DFT results

Within transition-state theory on optB88-vdW//r²SCAN+rVV10, the reaction Ru(acac)2(CO)2 → C12H13O6Ru* + H* (by C-H scission, with the H going to the surface's N; Ru(acac)2(CO)2 = bis(acetylacetonato)dicarbonylruthenium) at a full inhibitor layer of butanethiol (bound by BuSH → C4H9S* + ½ H2; 5.6 per nm²) on bare TiN(100) (1.78 nm² cell, gas at 10 Pa) (remark: not checked against measurements; from a constrained structure, not a true saddle; the final products' energy is unknown; the inhibitors move aside, over an unknown barrier; the reference layer relaxed to a lower form; with estimated vibrations) is found to have a base-10 logarithm of the per-site net rate in s⁻¹ at 150 °C, assuming no competing reactions of -60.7, a base-10 logarithm of the per-site net rate in s⁻¹ at 250 °C, assuming no competing reactions of -50.1 and a base-10 logarithm of the per-site net rate in s⁻¹ at 350 °C, assuming no competing reactions of -42.9.

Within transition-state theory on ωB97M-V//r²SCAN+rVV10, the reaction O-H* + Mo(NMe2)4 → O-Mo(NMe2)3* + HNMe2 (Mo(NMe2)4 = tetrakis(dimethylamido)molybdenum) on amorphous HfO2 film surface with an areal OH density of 6.7/nm² (1.19 nm² surface unit cell, gas-phase pressure of 10 Pa) (remark: not checked against measurements; one patch of a glass that a learned potential made; the path was followed in a higher electronic state) is found to have an Ea for desorption of the gaseous product (Arrhenius, 250 °C) of 0.81 eV and a log10 of the first-order rate constant for desorption of the gaseous product in s⁻¹ at 250 °C of 10.3.

The reaction C10H23Si* + H2 → C10H24Si + H* at a full inhibitor layer of (dimethylamino)dimethyl(octyl)silane (bound by SiMe2(nOct)(NMe2) + H* → SiC10H23* + C2H7N; 0.7 per nm²) on methylated amorphous SiO2 as a model for SiOCH, with 2.8 Si–CH3 nm⁻² and 1.4 OH nm⁻² (supercell area of 1.45 nm²) was studied in ωB97M-V//r²SCAN+rVV10 (remark: r2SCAN+rVV10 missed its lab check on layers' densities and losses; crowded by its periodic images; one patch of a glass that a learned potential made; the slab may have a lower form), where its transition-state energy relative to the adsorbed state equals 2.78 eV and its apparent barrier (transition state vs. separated reactants) equals 2.68 eV.